First-principles data

| Crystal | System | Theory | Remark | Result |
|---|---|---|---|---|
| bare NiSi(010), in the setting Pnma, whose b is the shortest axis | Si atom (in Br3Si; bonded to 3 Br, and to Si of the surface) of reacted SiBr4 (split into Br3Si (on Ni and Si) and Br (on Si)), coverage 0.89 per nm² | r2SCAN ΔSCF on r2SCAN+rVV10 geometries | its lab check passed, but had no case like this; the thin slab distorts; the surface is metastable, as it has a lower form; other products may be lower | Fermi-referenced Si 2p3/2 XPS binding energy calibrated to a single measured peak 101.74 eV; binding energy offset of the silicon 2p3/2 photoemission peak from the substrate's own peak 2.18 eV; Si 2p3/2 CLS in the initial-state approximation, relative to the substrate peak 1.57 eV; Si 2p3/2 final-state shift vs. the substrate line 0.61 eV |
| dimerized Si(100) (2×1) fully covered by OH/H pairs, one per dimer, with the OH groups in line along one side of the row | surface Si atom (bonded to H and 2 Si, and to Mo of the adsorbate; 1.5 Å below the adsorbate-free surface's top heavy atom) beside reacted MoO2Cl2 (inserted into a surface Si-Si bond), coverage 0.85 per nm² | HSE06 ΔSCF on r2SCAN+rVV10 geometries | its lab check passed, but had no case like this; other products may be lower | silicon 2p3/2 ionisation energy referred to the adsorbate-free surface's vacuum level after calibration against a single measured line 103.96 eV; binding energy offset of the silicon 2p3/2 photoemission peak from the substrate's own peak 0.28 eV |
| low-cristobalite SiO2(101) with surface Si–CH3 species at an areal density of 4.9 nm⁻² | surface Si atom (bonded to 3 O, and to O of the adsorbate; 2.3 Å below the adsorbate-free surface's top heavy atom) beside reacted CO2 (turned into C2H3O2 (with CH3 from the slab, on Si)), coverage 0.61 per nm² | r2SCAN ΔSCF on r2SCAN+rVV10 geometries | its lab check passed, but had no case like this; other products may be lower | silicon 2p3/2 ionisation energy referred to the adsorbate-free surface's vacuum level after calibration against a single measured line 107.84 eV; binding energy offset of the silicon 2p3/2 photoemission peak from the substrate's own peak 0.38 eV; Si 2p3/2 CLS in the initial-state approximation, relative to the substrate peak 0.34 eV; Si 2p3/2 final-state shift vs. the substrate line 0.04 eV |
| clean CoSi2(111) surface with Si–Co–Si trilayer termination | surface Si atom (bonded to H, 3 Co and 3 Si; level with the adsorbate-free surface's top heavy atom) beside reacted SiH3(NMe2) (split into C2H8NSi (on Co and Si) and H (on Co and Si)), coverage 0.91 per nm² | RPBE ΔSCF on r2SCAN+rVV10 geometries | its lab check passed, but had no case like this; other products may be lower | Fermi-referenced Si 2p3/2 XPS binding energy calibrated to a single measured peak 99.21 eV; binding energy offset of the silicon 2p3/2 photoemission peak from the substrate's own peak -0.29 eV |
| bare β-Si3N4(10-10) | - | r2SCAN ΔSCF on r2SCAN+rVV10 geometries | its lab check passed, but had no case like this | silicon 2p3/2 ionisation energy (interior line, approx. 2 Å below the surface, relative to vacuum, calibrated against a single measured line) 107.39 eV; nitrogen 1s ionisation energy (interior line, approx. 2 Å below the surface, relative to vacuum, calibrated against a single measured line) 403.51 eV |